Compound; System; Theory; Remark; Binding energy (positive if bound) relative to interstitial H 5.0 Å into the amorphous SiO2 (Fermi level at the CBM of 4H-SiC) [eV]
an O vacancy with added H near the interface of SiO2 on the polar faces of 4H-SiC (model 3); 0.8 Å into the amorphous SiO2 from interface 1, the Si face, (0001), of 4H-SiC against SiO2; HSE06 hybrid DFT; "one site in one model; its depth differs with its charge; not checked against measurements"; -0.03